Computed values

- one N2 molecule on free-standing graphene with a 16-atom hole (four rings, fused as in pyrene) whose 10 rim atoms are replaced by O, in its physisorption well: r2SCAN+rVV10 displacement of the most displaced sheet atom 0.00 Å, total magnetic moment 0.00 μ_B
- one HF molecule on free-standing trigonal-prismatic (1H) monolayer MoS2 with a single-ring pore of three Mo and three S columns, dissociative adsorption, chemisorbed: r2SCAN+rVV10 (remark: one such state, which may not be the lowest) displacement of the most displaced sheet atom 0.30 Å, total magnetic moment 0.00 μ_B